Simulation summary

Task: estimate the r2SCAN-L result for Fe₃Pt₂PdNi₆ (space group Pmm2, #25) (at 10 GPa).
Answer: net moment 1.16 μB/atom